Simulation summary

crystal; space group; theory; formation enthalpy [eV atom⁻¹]
RbMn2F6; #74; r²SCAN+U; -2.94
Hf5Rh4Au2Sn6; #8; DFT-r2SCAN; -0.58
Ba2AgBSe4; #121; DFT-PBE; -0.96
Hf3N4; #65; DFT-PBE; -1.40
Ga2ReO6; #136; DFT-r2SCAN; -1.88
As2SeS2; C2/c; rev-vdW-DF2; -0.07
FeCoSi; #194; DFT-r2SCAN; -0.25
BaCa2F6; P-3m1; DFT-HSE06; -4.02
Cs2Rb2RuO4; #12; DFT-r2SCAN; -1.36
NaRh6Ge4; #187; DFT-r2SCAN; -0.54
RbCd2Zn2Sb3; #194; r²SCAN+rVV10; -0.21
AgZnF5; #15; DFT-r2SCAN; -1.78